{"compound": "Si: silicon with 1 As added and 3 Si removed, in charge state −2, structure 3686cf", "method": "PBEsol", "energy relative to the initial configuration [eV]": -0.51}
{"compound": "lanthanum hafnium nitride (LaHfN2)", "space_group": "R-3m, rhombohedral", "method": "DFT (r2SCAN)", "V/N [Å³/atom]": 14.3}
{"compound": "Cs3H2F4I", "space_group": "Amm2, orthorhombic", "method": "r²SCAN+rVV10", "Fröhlich coupling constant for electrons": 4.29, "large-polaron binding energy Ep (electrons) [meV]": 136.1, "hole Fröhlich coupling constant α": 8.14, "ε_static (polaron model input)": 7.3, "mode-averaged longitudinal polar-optical phonon energy [meV]": 30}
{"compound": "ballistically displaced Hg in GaP subjected to −2.5% strain", "method": "PBEsol Born-Oppenheimer dynamics with relativistic knock-on kinematics", "knock-on threshold electron energy [keV]": 436}
{"compound": "Si in the Ge(001) surface at a strain of +3.5% and I chemical potential Δμ = −0.03 eV", "method": "r²SCAN", "surface energy γ [J m-2]": 0.301, "chemical potential at which the surface clears [eV]": -0.853, "averaged surface stress [N/m]": -0.410, "distance to the nearest phase boundary [eV]": 0.73, "seg. energy [eV]": -0.117}
{"compound": "NpOCl", "space_group": "P4/nmm", "system": "face: (0 0 1)", "method": "r²SCAN, with faces that PET-OMat relaxed and DFT didn't", "E_f of a 5 nm particle (ML-relaxed slabs, no DFT relaxation) [eV per atom]": -3.119}
{"compound": "AlYBa2Po5", "space_group": "Cmc2_1, orthorhombic", "method": "r²SCAN+rVV10", "mass density [g/cm^3]": 7.00, "energy above the lowest-energy combination of other phases [meV per atom]": -5, "atomization energy per atom [eV per atom]": 4.07}
{"compound": "iron tungsten nitride (FeWN2)", "space_group": "P6_3/mmc, hexagonal", "method": "DFT (r2SCAN)", "mass density [g/cm^3]": 11.36, "energy above the lowest-energy combination of other phases [meV per atom]": 78, "atomization energy per atom [eV per atom]": 5.88, "N(EF) [per eV per atom]": 0.22}
{"compound": "Zn2GeSe4", "space_group": "I-4", "method": "r²SCAN+rVV10", "calculated smallest direct gap [eV]": 1.50}
{"compound": "sodium thorium telluride (Na2ThTe3)", "space_group": "C2/c, monoclinic", "method": "hybrid DFT (HSE06)", "calculated E_gap [eV]": 1.99}
{"compound": "calcium iron phosphide (Ca2Fe12P7)", "space_group": "P-6, hexagonal", "method": "DFT (r2SCAN)", "V/N [Å³/atom]": 13.0}
{"compound": "spinel ZnGa2O4", "space_group": "Fd-3m", "method": "G0W0 with the Bethe-Salpeter equation (from r²SCAN)", "remark": "estimated for the indirect exciton, with the direct one at 5.00 eV", "calculated G0W0+BSE optical gap [eV]": 4.75}
{"compound": "ordered Ba0.5Sr0.5Al3", "space_group": "Amm2, orthorhombic", "method": "BEEF-vdW", "enthalpy of formation [eV per atom]": -0.22}
{"compound": "monoclinic Bi2Rh", "method": "DFT (r2SCAN)", "mass density [g/cm^3]": 11.63, "energy above the lowest-energy combination of other phases [meV per atom]": -39, "atomization energy per atom [eV per atom]": 3.56, "N(EF) [per eV per atom]": 0.17, "observed": "density = 11.86 g/cm³ (α, pycnometric)"}
{"compound": "BaPd5", "space_group": "P6/mmm", "method": "DFT (r2SCAN)", "mass density [g/cm^3]": 9.58, "energy above the lowest-energy combination of other phases [meV per atom]": -15, "atomization energy per atom [eV per atom]": 4.12, "N(EF) [per eV per atom]": 0.91, "observed": "density = 9.66 g/cm³ (CaCu5 type, X-ray density, X-ray powder diffraction)"}
{"compound": "GaSb at +1.5% strain", "method": "golden rule with model ε(q) on k·p from HSE with spin-orbit coupling, exact exchange interpolated by composition", "log₁₀ C_hhe (direct) [cm⁶/s]": -28.76}